DFT results

When a Cl atom (bonded to 3 Rh of the surface; one of 2 alike) of reacted MoOCl4 (split into Cl2MoO (on Rh) and 2 × Cl (on Rh)) on bare Rh(111) slab (areal coverage of 1.01 per square nanometer) is calculated with r2SCAN ΔSCF on r2SCAN+rVV10 geometries (remark: its lab check passed, but had no case like this; other products may be lower), the BE(Cl 2p3/2) relative to the Fermi edge with single-line experimental calibration is 198.57 eV. We ran PBEsol ΔSCF on r2SCAN+rVV10 geometries on a Cl atom (in Cl4Hf; bonded to Hf; Cl-Hf 2.34 Å; one of 2 alike) of reacted HfCl4 (turned into Cl4H2HfS (with H2S from the slab, on S and Zn)) on zinc-blende ZnS(110), with one H2S for each top Zn, a third of them split into SH and H (coverage 0.82 per nm²) (remark: its lab check passed, but had no case like this; the surface is metastable, as it has a lower form; other products may be lower) and found that its Cl 2p3/2 BE (vs. E_vac of the adsorbate-free surface, one-point calibration to experiment) is 203.60 eV. When a Cl atom (in Cl3Ti; bonded to Ti; Cl-Ti 2.27 Å) of the adsorbed product of the step TiCl4 → TiCl3* + Cl* on bare MgO(100) (coverage 0.71 per nm²) is calculated with r2SCAN ΔSCF on r2SCAN+rVV10 geometries (remark: its lab check passed, but had no case like this; the product may have lower forms), the Cl 2p3/2 BE (vs. E_vac of the adsorbate-free surface, one-point calibration to experiment) is 202.72 eV. When a Cl atom (in Cl3Si; bonded to Si; Cl-Si 2.01 Å; one of 2 alike) of reacted SiCl4 (split into Cl3Si (on O) and Cl (on In)) on bare (111) slab of bixbyite-phase In2O3 (areal coverage of 0.56 per square nanometer) is calculated with HSE06 ΔSCF on r2SCAN+rVV10 geometries (remark: its lab check passed, but had no case like this; other products may be lower), the Cl 2p3/2 BE (vs. E_vac of the adsorbate-free surface, one-point calibration to experiment) is 205.71 eV. When a Cl atom (in Cl3Ti; bonded to Ti, and to W of the surface; one of 2 alike) of the adsorbed product of the step TiCl4 → TiCl3* + Cl* on bare W(110) slab (areal coverage of 0.88 per square nanometer) is calculated with r2SCAN ΔSCF on r2SCAN+rVV10 geometries (remark: its lab check passed, but had no case like this; the product may have lower forms), the BE(Cl 2p3/2) relative to the Fermi edge with single-line experimental calibration is 198.93 eV. When a Cl atom (bonded to Nb; Cl-Nb 2.27 Å) of intact adsorbed NbCl5 on (OH + H)/Si(100)-(2×1) (one pair per dimer, all OH on one side of the row) (areal coverage of 0.85 per square nanometer) is calculated with PBEsol ΔSCF on r2SCAN+rVV10 geometries (remark: its lab check passed, but had no case like this; the surface is metastable, as it has a lower form; less sure, as electrons probably drifted into a level that the hole pulls down), the Cl 2p3/2 BE (vs. E_vac of the adsorbate-free surface, one-point calibration to experiment) is 203.61 eV. We ran r2SCAN ΔSCF on r2SCAN+rVV10 geometries on a Cl atom (bonded to Ta of the surface; one of 2 alike) of reacted SOCl2 (split into OS (on Ta) and 2 × Cl (on Ta)) on clean, distorted cubic TaN(100) surface (areal coverage of 0.65 per square nanometer) (remark: its lab check passed, but had no case like this; the thin slab distorts; the surface is metastable, as it has a lower form; the slab is probably too thin, so it may be 0.4 eV off; other products may be lower) and found that its BE(Cl 2p3/2) relative to the Fermi edge with single-line experimental calibration is 198.29 eV. When a Cl atom (in Cl3Si; bonded to Si, and to Pt of the surface) of reacted SiHCl3 (split into Cl3Si (on Pt) and H (on Pt)) on bare Pt(111) slab (areal coverage of 0.94 per square nanometer) is calculated with PBEsol ΔSCF on r2SCAN+rVV10 geometries (remark: its lab check passed, but had no case like this; other products may be lower), the BE(Cl 2p3/2) relative to the Fermi edge with single-line experimental calibration is 198.66 eV. We ran PBEsol ΔSCF on r2SCAN+rVV10 geometries on a Cl atom (in ClH2Si; bonded to Si) of reacted SiH2Cl2 (split into ClH2Si (on O) and Cl (on Al)) on bare a-Al2O3 surface (areal coverage of 0.90 per square nanometer) (remark: its lab check passed, but had no case like this; one small patch, and a learned potential made the glass; other products may be lower) and found that its Cl 2p3/2 BE (vs. E_vac of the adsorbate-free surface, one-point calibration to experiment) is 205.91 eV. We ran RPBE ΔSCF on r2SCAN+rVV10 geometries on a Cl atom (bonded to W, and to Mo of the surface; one of 2 alike) of intact adsorbed WCl5 on bare Mo(110) slab (areal coverage of 0.89 per square nanometer) (remark: its lab check passed, but had no case like this; at best metastable, as a reacted form is lower) and found that its BE(Cl 2p3/2) relative to the Fermi edge with single-line experimental calibration is 198.83 eV. When a Cl atom (bonded to Nb) of intact adsorbed NbCl5 on bare Ir(111) slab (areal coverage of 0.98 per square nanometer) is calculated with RPBE ΔSCF on r2SCAN+rVV10 geometries (remark: its lab check passed, but had no case like this; a charge-transfer final state, so the main line may lie higher), the BE(Cl 2p3/2) relative to the Fermi edge with single-line experimental calibration is 197.74 eV. We ran r2SCAN ΔSCF on r2SCAN+rVV10 geometries on a Cl atom (bonded to B; one of 3 alike) of intact adsorbed BCl3 on a-Si2N2O whose surface holds 1.7 NH2, 3.4 OH and 3.4 NH per nm² (areal coverage of 0.85 per square nanometer) (remark: its lab check passed, but had no case like this; one small patch, and a learned potential made the glass; the surface is metastable, as it has a lower form; a bond of the surface opens) and found that its Cl 2p3/2 BE (vs. E_vac of the adsorbate-free surface, one-point calibration to experiment) is 203.31 eV.